Calculations on TaV2NbSi4 [Pmmm] with DFT (PBEsol) yield an a of 3.380 Å, a unit cell dimension b of 4.407 Å, a unit cell dimension c of 7.564 Å, a ρ_calc of 7.194 g/cm³, a mean distance to the closest neighbouring atom of 2.535 Å and a shortest Si–neighbor distance in the first coordination shell of 2.533 Å.

Calculations on Ti₃O₄Te₂ [P3̄m1, #164] with PBE+D3(BJ) yield an electronic DOS in a window of about ±0.2 eV centered on the Fermi energy of 0.538 states/eV per atom.

Calculations on Ba₃Ru₂O₇ [I4/mmm, #139] with MACE-MPA-0 (machine-learned potential) yield a Voigt–Reuss–Hill shear modulus of 46.90 GPa, a Young's modulus (Voigt–Reuss–Hill average) of 123.4 GPa, a second-order elastic constant C11 of 157.4 GPa, a second-order elastic constant C12 of 79.98 GPa, a second-order elastic constant C13 of 87.16 GPa and a second-order elastic constant C33 of 186.9 GPa.

With PET-OMat-S (machine-learned potential), we obtain for LiAuPbN₂ [P4̄m2, #115] (remark: without LO-TO splitting) a highest Γ-point phonon frequency of 412 1/cm.

With HSE06+D3(BJ), we obtain for PbGeC₂ [P4̄m2, #115] a computed minimum direct energy gap of 1.285 eV.

Calculations on B₂CTe [P3m1, #156] with DFT-LDA yield a mean atomic volume of 12.2 Å³ per atom.

Calculations on Hg₂O [Pn3̄m, #224] with DFT-LDA (remark: doubtful) yield an electronic DOS in a window of about ±0.2 eV centered on the Fermi energy of 0.382 states/eV per atom.

Calculations on GeSn5N8 [Pm] (+3% biaxial strain in the (001) plane) with r2SCAN+rVV10 yield a computed bandgap of 0.28 eV.

With DFT (PBEsol), we obtain for HfZrN₂ [P4/nmm, #129] an electronic DOS in a window of about ±0.2 eV centered on the Fermi energy of 0.311 states/eV per atom.

Measurements on GaP (F-43m) find a Poisson's ratio of 0.31 (single crystal), a Knoop hardness of 950 kgf/mm², or 9.32 GPa (zinc-blende), a longitudinal speed of sound of 6.32 km/s (298 K), a transverse speed of sound of 3.75 km/s and a Debye temperature of 456 K (zincblende). With DFT (PBE), we obtain for zinc-blende GaP [F-43m] a Voigt-Reuss-Hill Poisson ratio ν_VRH of 0.224, a Vickers hardness HV from an empirical formula of 7.593 GPa, a longitudinal sound speed in the polycrystalline material of 6.002 km s⁻¹, a polycrystalline transverse sound velocity of 3.581 km s⁻¹ and an elastic-constant Debye temperature TD of 425.6 K.

Calculations on Sc₂Ge₂S₅ [P3̄m1, #164] with HSE06 hybrid DFT yield a computed bandgap of 1.38 eV.

Calculations on Pb2TiO4 [I4/mmm] with DFT-LDA yield a mean atomic volume of 13.5 Å³ per atom.

With DFT (PBE), we obtain for Fe₂SSe [P2₁/m, #11] (remark: doubtful) an electronic DOS in a window of about ±0.2 eV centered on the Fermi energy of 0.458 states/eV per atom.

Calculations on Zr₂PtNiSi₄ [Pm, #6] ((001) in-plane biaxial strain of +2%) with DFT (PBE) yield an a of 5.413 Å, a unit cell dimension b of 4.055 Å, a unit cell dimension c of 5.672 Å, a ρ_calc of 7.318 g/cm³, a mean distance to the closest neighbouring atom of 2.540 Å and a shortest Ni–neighbor distance in the first coordination shell of 2.416 Å.

Calculations on Nb₂WSnSe₈ [Imm2, #44] with PBE+D3(BJ) yield a mean atomic volume of 22.1 Å³ per atom.

With r2SCAN meta-GGA, we obtain for VNbC₂ [R3̄m, #166] an a of 3.068 Å, a unit cell dimension c of 14.90 Å, a ρ_calc of 6.885 g/cm³ and a mean distance to the closest neighbouring atom of 2.143 Å.